1. C_Hf point defect close to the interface of amorphous HfO2 on amorphous SiO2, 0.1 Å into the amorphous SiO2 from interface 2, at a site bonded to 7 O: HSE06 (remark: one site in one model; a metastable level; includes a wider rearrangement of the stack; not converged with the cell's size; this method missed its lab check) trap energy ET − EV for the +1/0 transition, with respect to the a-HfO2 valence band 0.67 eV, separation between the amorphous HfO2 conduction-band edge and the +1/0 trap level, EC − Et 4.88 eV, trap energy ET − EV for the +1/0 transition, with respect to the a-SiO2 valence band 1.13 eV, separation between the amorphous SiO2 conduction-band edge and the +1/0 trap level, EC − Et 6.34 eV, trap energy ET − EV for the 0/-1 transition, with respect to the a-HfO2 valence band 4.68 eV, separation between the amorphous HfO2 conduction-band edge and the 0/-1 trap level, EC − Et 0.88 eV